{"formula": "SrAc2O4", "sg": "I-42d", "xc": "r²SCAN", "modulus of elasticity in shear [GPa]": 31, "E [GPa]": 85}